Computed values

Crystal  Case  Theory  Remark  Result
hydroxylated hexagonal La2O3(0001), with 10.0 OH per nm²  O atom (in CHO2; bonded to C, and to 2 La of the surface; accepting an H bond from O) of the adsorbed product of the step OH* + HCOOH → O2CH* + H2O, coverage 0.83 per nm²  r²SCAN ΔSCF on r²SCAN+rVV10 geometries  not checked against measurements; one of several forms of this termination; the surface is metastable, as it has a lower form; the product may have lower forms  initial-state term of ΔEB(O 1s) relative to O attached to C in HCOOH gas -0.92 eV
α-cristobalite SiO2(101) with 4.9 single silanols per nm²  O atom (in C4H10GaO3; bonded to C and O) of the adsorbed product of the step O-GaEt2* + O3 → O-GaEt(CH2CH2-OOOH)* (earlier: GaEt3 binds at O-H and loses Et as C2H6), coverage 0.61 per nm²  r²SCAN ΔSCF on r²SCAN+rVV10 geometries  not checked against measurements; the product may have lower forms  oxygen 1s binding energy shift excluding final-state relaxation (measured from O bonded to one neighbouring O in O₃ vapour) -1.26 eV
HfO₂/SiO₂ (IL)/Si(001)  O atom (bonded to 2 Si at 1.65 to 1.66 Å with an angle of 142°; 5.8 Å from the defect's centre; 0.1 Å into the Si from the Si/SiO2 interface at the channel's upper face) at interstitial H (charge 0; spin moment 1 μB; 1.4 Å into the amorphous SiO2 from the Si/SiO2 interface at the channel's upper face) in a stack  PBEsol ΔSCF on HSE06 geometries  atoms' shifts narrowly missed their lab check; one small model of the interface; includes this model's interface dipole  initial-state effect on the O 1s core-level shift relative to the mean O 1s line of pristine amorphous SiO₂ on the channel's upper face 0.07 eV; final-state effect on the O 1s core-level shift relative to the mean O 1s line of pristine amorphous SiO₂ on the channel's upper face -1.08 eV
amorphous Al₂O₃ surface with F at an areal density of 7.2 atoms/nm²  surface O atom (bonded to O and 3 Al; 3.6 Å below the adsorbate-free surface's top heavy atom) beside reacted F2 (split into 2 × F (on Al)), at a coverage of 0.90/nm²  r²SCAN ΔSCF on r²SCAN+rVV10 geometries  its lab check passed, but had no case like this; one small patch, and a learned potential made the glass; the surface is metastable, as it has a lower form; other products may be lower  O 1s core-level shift excluding final-state screening, relative to the same line of the substrate 2.19 eV
bare m-HfO₂(1̄11) surface  O atom (in C12H10Co2O6; bonded to C, and to Hf of the surface; O-C 1.17 Å, O-surface Hf 2.55 Å; one of 2 alike) of reacted dicobalt hexacarbonyl tert-butylacetylene (rearranged), at a coverage of 0.76/nm²  r²SCAN ΔSCF on r²SCAN+rVV10 geometries  its lab check passed, but had no case like this; other products may be lower  O 1s core-level shift excluding final-state screening, relative to the same line of the substrate 2.98 eV
a-ZrO₂/a-Al₂O₃ stack  O atom (bonded to 1 Al at 1.76 Å and 2 Zr at 2.00 to 2.39 Å; 2.1 Å from the defect's centre; 0.4 Å into the amorphous ZrO2 from the interface) at an O vacancy (charge +1; spin moment 1 μB; 0.5 Å into the amorphous Al2O3 from the interface) in a stack  PBEsol ΔSCF on HSE06 geometries  atoms' shifts narrowly missed their lab check; one small model of the interface  O 1s core-level shift in the initial-state approximation, with respect to the same atom in the absence of the defect 0.25 eV; core-hole screening contribution to the O 1s shift with respect to the same atom in the absence of the defect -0.01 eV
pristine β-Si₃N₄(101̄0)  O atom (bonded to C) of intact adsorbed CO, at a coverage of 0.76/nm²  r²SCAN ΔSCF on r²SCAN+rVV10 geometries  not checked against measurements; a bond of the surface opens  initial-state term of ΔEB(O 1s) relative to O attached to C in CO gas -2.06 eV